With SevenNet-l3i5 (machine-learned potential), we obtain for NaAgAu2O2 (space group Cmme) (1 + 1 superlattice) an E_f of -0.4 eV atom⁻¹.